Task: estimate the HSE result for the Al_Si–V_C complex in 3C-SiC in F-43m (3C polytype, charge 0, spin 1/2, about Cs symmetry, nucleus: Si with 3 C at 1.86 to 1.91 Å, 3.22 Å from the atom with the most spin, mean of 2 alike) (remark: the isotropic part lacks core polarization).
Answer: eigenvalue of A(²⁹Si) closest to zero -75.0 MHz, intermediate-magnitude principal value of the ²⁹Si hyperfine tensor -77.2 MHz and ²⁹Si A-tensor eigenvalue of greatest magnitude -107 MHz